Simulation summary

According to DFT-HSE06, La2Cu2O5 (No. 55) has a sizes of the largest moments within atomic spheres (Cu) of 0.68 μB.

At the DFT-r2SCAN level, NiPdZn4 (C2/m) shows a states at the Fermi level of 0.31 per eV per atom.

According to DFT-HSE06, La2SbN (No. 62) has a calculated least direct gap of 0.57 eV, a calculated band gap with spin-orbit coupling of 0.50 eV and a calculated least direct gap with spin-orbit coupling of 0.50 eV.

At the DFT-r2SCAN level, LaNiAl (No. 14) shows a mean Bader charge (La) of 1.26 e, a mean Bader charge (Ni) of -2.01 e and a mean Bader charge (Al) of 0.75 e.

At the DFT-r2SCAN level, Hf6CN5 (C2/m) shows a mean Bader charge (Hf) of 2.04 e, a mean Bader charge (C) of -2.32 e and a mean Bader charge (N) of -1.99 e.

According to DFT-r2SCAN, Ca2Cu2In (No. 71) has a formation energy of -0.29 eV per atom.

At the r2SCAN+rVV10 level, ordered Bi2Te0.5S2.5 (No. 12) shows an electron mass (along c) of 0.099 m_e, an electron mass (along b) of 0.16 m_e and an electron mass (normal to the bc plane) of 1.7 m_e.

According to r2SCAN+rVV10, La4Zn3Bi8 (I-42m) has an absorption of a small sphere in water (400 to 700 nm) of 11 μm²/μm³ and an absorption of a small sphere in water (700 to 1350 nm) of 5.6 μm²/μm³.